Simulation summary

HfSn4Se10 (space group P-3m1)
functional: rev-vdW-DF2
hole eff. mass (directional harmonic avg.): 0.588 m_e

ScPtPd2 (space group P4/mmm)
functional: DFT (r2SCAN)
θD from elastic constants: 332.4 K

AgCuAu2Sn2 (space group Immm, #71), +2% uniaxial strain along [100]
functional: DFT (r2SCAN)
DOS within ~0.2 eV of EF: 0.318 states/eV per atom
elastic strain energy: 1.547 meV/atom
uniaxial stress σ (positive in tension): 1.186 GPa

RuPt6Ni (space group P4/mmm, #123)
functional: PET-OMat-S (machine-learned potential)
mean atomic volume: 15 Å^3/atom